tetragonal Ba5SrMg4 (P4/mmm), (001)-oriented surface, outermost layer Ba, subsurface Mg and, on the other side, outermost layer Sr, subsurface Ba by r2SCAN meta-GGA => mean E_surf 0.31 J/m^2, mean surface stress (f_xx + f_yy)/2 (tension positive) 0.2 N/m